[DFT (PBE)] Mg4Zn3O7 in R-3m, (0001) in-plane biaxial strain of +1.2%: electron effective mass = 0.32 m_e
[DFT (PBEsol)] Cd3MgS2Se2 in Cmm2: electron effective mass = 0.13 m_e
[rev-vdW-DF2] Ge4SSe3 in Pm: electron effective mass = 0.24 m_e
[DFT (r2SCAN)] AlInN2 in Cm: electron effective mass = 0.19 m_e
[DFT (PBEsol)] ZrGeO4 in R-3m: electron effective mass = 0.80 m_e
[DFT (PBE)] Pb2WMoO8 in I-4, (100) in-plane biaxial strain of +1.5% (remark: doubtful): electron effective mass = 1.20 m_e
[DFT (LDA)] PbHgS2 in P3m1: electron effective mass = 0.18 m_e
[DFT (PBE)] SrTi2SnO6 in Fm-3m: electron effective mass = 0.61 m_e
[PBEsol+SOC] rock-salt SrTe in Fm-3m: electron effective mass = 0.33 m_e
[DFT (PBE)] GaAlP2 in Cm: electron effective mass = 0.22 m_e
[DFT (PBE)] LaYAl2O6 in R32, -1% biaxial strain in the (0001) plane: electron effective mass = 1.24 m_e
[DFT (PBEsol)] Ga2Al2GeO8 in C2/m: electron effective mass = 0.33 m_e
[DFT (PBEsol)] In4GaAlN6 in Cm, -1.2% [100] uniaxial strain: electron effective mass = 0.08 m_e
[optB88-vdW] Ti2Pt2GeSi in R3m: electron effective mass = 0.55 m_e
[DFT (PBEsol)] Rb2ScAgCl6 in P4/mmm, uniaxial [110] strain of +3%, laterally clamped (remark: doubtful): electron effective mass = 3.68 m_e
[r2SCAN+rVV10] h-BN in P6_3/mmc, at p = 1 GPa: electron effective mass = 0.51 m_e
[GLLB-SC] GaAl2N3 in P3m1, (10-10) in-plane biaxial strain of +1.5%: electron effective mass = 0.26 m_e
[DFT (PBEsol)] cubic SrZrO3 in Pm-3m: electron effective mass = 0.49 m_e
[DFT (PBE)] zeta-Nb2O5, -1% [100] uniaxial strain: electron effective mass = 1.16 m_e [experiment: Nb2O5 (α): electron mass = 4 m_e (oxygen-deficient, n-type, Seebeck effect)]
[DFT (PBE)] WMo3S3Se5 in P3m1, +1.5% shear, axes [0001] and [1-100] (remark: doubtful: the gap is so narrow that the bands may be inverted): electron effective mass = 0.62 m_e
[optB88-vdW] rhombohedral CdSnO3: electron effective mass = 0.18 m_e
[DFT (PBE)] 4H-SiC in P6_3mc: electron effective mass = 0.35 m_e [experiment: electron mass = 0.36 m_e (4H, 300 K)]
[DFT (PBEsol)] SrTiO3 in P6_3/mmc, (0001) in-plane biaxial strain of +1.2%: electron effective mass = 0.62 m_e [experiment: SrTiO3 (phase not stated): electron mass = 5 m_e (1.4e+20 carriers per cm³, 0.3 to 4 K, density-of-states, all ellipsoids, n-type, electronic heat capacity)]
[DFT (PBE)] CdZnSSe in Pmm2: electron effective mass = 0.11 m_e
[DFT (PBEsol)] thiospinel ZnCo2S4, (110) in-plane biaxial strain of +1.2% (remark: doubtful): electron effective mass = 0.60 m_e
[DFT (PBE)] Re2Se3S, 2D slab, under an in-plane biaxial strain of +0.75% (remark: doubtful): electron effective mass = 1.02 m_e
[DFT (PBEsol)] hexagonal Y2O2S in P-3m1, (11-20) in-plane biaxial strain of +1%: electron effective mass = 0.65 m_e
[DFT (PBEsol)] Cs2Ge2Br3I3 in Cm, (001) in-plane biaxial strain of -1.2%: electron effective mass = 0.15 m_e
[DFT (PBE)] BaSrO2 in R-3m, (0001) in-plane biaxial strain of -4.5%: electron effective mass = 0.49 m_e
[PBE+D3(BJ)] Cd2SeS in P-4m2, uniaxial [100] strain of +2%, laterally clamped: electron effective mass = 0.09 m_e
[DFT (PBEsol)] CsY2CAs in P4mm (remark: doubtful): electron effective mass = 0.66 m_e
[DFT (PBE)] In3Ga2BN6 in P3m1, at 5 GPa (remark: doubtful: the gap is so narrow that the bands may be inverted): electron effective mass = 0.07 m_e